In3AsTeSe2 [Cm] by r²SCAN + SOC (remark: The undoped crystal's own electrons and holes change the coefficient by 10 μV/K or more up to 10¹⁹ per cm³ at 900 K, and the second set's often at heavier doping and lower temperature too. Those values hang on the gap, and on giving electrons and holes the same relaxation time. r2SCAN usually makes a gap too narrow. HSE06 gives these bands a gap of 1.10 eV) → intrinsic carrier density at 600 K 2.3e+16 cm⁻³, intrinsic carrier density at 900 K 4.7e+17 cm⁻³